At the DFT-r2SCAN level, C on Si's site next to C on Si's site in diamond cubic Si (Fd-3m) (net spin 1 μB at charge -1 and 0 μB at charge -2) (remark: the pair isn't bound at some charges) shows a mass-weighted displacement ΔQ between the charge states (-1/-2) of 0.80 amu^½ Å and a largest displacement of an atom between the charge states (-1/-2) of 0.09 Å.

At the DFT-HSE06 level, an Y–Ta defect pair (Y_Hf–Ta_Hf) in monoclinic hafnium dioxide (charge -1, spin 1/2, about C1 symmetry, nucleus: Ta with 7 O at 2.00 to 2.24 Å, part of the defect and with the most spin) (remark: transition-metal guests' couplings missed their lab check; the orbital term is left out, and may be large; the isotropic part lacks core polarization; in a test radical the isotropic part was over 25% off the all-electron value) shows an axial ¹⁸¹Ta hyperfine coupling b (A∥ = a + 2b) of -70.8 MHz.

According to DFT-HSE06, a Si atom (bonded to 3 Si at 2.36 to 2.50 Å; 2.1 Å from the defect's centre; 8.2 Å into the Si from the other interface) at a Si vacancy (charge 0; 9.3 Å into the Si from the interface) in a stack of Si3N4 on Si(001) (remark: one small model of the interface) has an intrinsic-atomic-orbital (IAO) charge of Si (ground state) of -0.02 e.

According to LAK on r²SCAN geometries, an O atom (bonded to 1 In and 3 Zn at 1.95 to 2.26 Å) in amorphous In-Zn oxide (In:Zn = 1:5) (defect-free, quenched sample 6) (remark: such values missed their lab check; a learned potential made the glass) has a quadrupole coupling C_Q of ¹⁷O of -1.63 MHz.

At the rev-vdW-DF2//r²SCAN+rVV10 level, the etch step (*NH)2(*O)Si(OH) + HCl(g) → (*NH)2(*O)SiCl + H2O(g) (HCl replacing OH) on amorphous Si2N2O with 1.7 NH2, 3.4 OH and 3.4 NH per nm² (at the Si that starts bonded to O at 1.62, O at 1.66, N at 1.70 and N at 1.73 Å, whose 1.62 Å bond breaks, 1.18 nm² cell) (remark: r2SCAN+rVV10 missed its lab check on barriers; a proton is already shared or passed in the adsorbed state; its edge-sharing tetrahedra may be unusually reactive; one patch of a glass that a learned potential made; one site of one small amorphous model; the surface is metastable, as it has a lower form) shows an activation barrier (from the adsorbed state) of 1.57 eV.

According to DFT-PBEsol, ZrO2:(Si,Ce) in the polar Pca2₁ phase, on 3.12% and 3.12% of cation sites respectively (fully relaxed, one Zr30SiCeO64 SQS, uniform switching through the tetragonal P4_2/nmc structure) (remark: not checked against measurements; probably an upper bound) has a switching barrier of 12.0 meV per formula unit.

At the rev-vdW-DF2//r²SCAN+rVV10 level, the reaction NH3(g) → N(surface) + 3/2 H2(g) on rhodium (111) surface, bare before adsorption, with 4.0 × 10¹⁴ N atoms/cm² adsorbed (0.75 nm² surface cell) (remark: r2SCAN+rVV10 missed its lab check; its electronic state is in doubt; r2SCAN+rVV10's magnetism here may be an artefact) shows a mean reaction energy (from zero up to this coverage) of 0.45 eV.

According to DFT-r2SCAN, cadmium on the gallium sublattice at the Ga-core 30° Shockley partial dislocation in gallium(III) arsenide (F-43m, no. 216) (Burgers vector 1/6⟨112⟩, line along ⟨110⟩, glide plane (111), core structure: glide set, with its core atoms paired along the line, one defect per 16.0 Å of line) (remark: not checked against measurements; includes the potential of a charged line, which depends on the cell) has a transition level above the bulk valence band (+1/-1, at the core) of 0.51 eV.

At the r²SCAN+rVV10 level, the band of the O-H stretch of hydrogen-bonded OH bonded to Si (the higher in wavenumber of 2 such; one mode per cell) at the reacting site before the step O-H* + Si(nPr)(OMe)3 → O-Si(OMe)3* + C3H8 on amorphous SiO2 with 4.1 OH per nm² (1.5 nm² cell) (remark: not checked against measurements; one small patch, and a learned potential made the glass) shows an infrared intensity (per cell, field normal to the surface) of 12 km/mol.

According to DD-PBE0 on HSE06 geometries, a P–P defect pair (P_Si–P_Si) in zircon (ZrSiO4) (charge +1, spin 1/2, about Cs symmetry, nucleus: Si with 4 O at 1.61 to 1.63 Å, 3.65 Å from the atom with the most spin, mean of 2 alike) (remark: this charge is never the stable one; the isotropic part lacks core polarization) has an isotropic ²⁹Si hyperfine coupling a of -0.08 MHz and an axial ²⁹Si hyperfine coupling b (A∥ = a + 2b) of -0.53 MHz.

At the PBE0-D3(BJ) on r²SCAN+rVV10 geometries level, the reaction Se-Se + H2 → Se-H + H-Se of one molecule with one Se-Se bond in As2Se3 in the amorphous state (arithmetic mean across 3 typical bonds) (remark: barely checked against measurements; a learned potential made the glass; probably about 0.2 eV too low, to judge by coupled cluster on molecules; many such bonds gave no path) shows a transition-state energy (relative to the free gas and the empty glass) of 1.68 eV and an activation barrier (from the molecule's lowest state beside the bond) of 1.43 eV.

At the DFT-r2SCAN level, a Zn atom (neighbours O at 1.94, 1.96 and 2.02 Å; H at 1.73 Å; nearest metal Zn at 2.89 Å; 1.73 Å from the defect) at an O vacancy holding two H (charge +2; as one H on metal and a hydroxyl; the missing O was bonded to 4 Zn; nearest metals Zn at 1.9 Å, Zn at 2.0 Å, Zn at 2.4 Å, Zn at 2.7 Å and Zn at 3.5 Å) in amorphous gallium zinc oxide with an atomic Ga:Zn ratio of 1:5 (remark: not checked against measurements; a learned potential made the glass; without the cell's charged background, about 0.2 eV higher per unit of positive charge; with the core hole its sign may differ) shows an initial-state Zn 1s binding-energy shift (relative to its element's mean in the defect-free film) of 0.66 eV and an initial-state Zn 1s binding-energy shift (relative to the same atom without the defect) of 0.90 eV.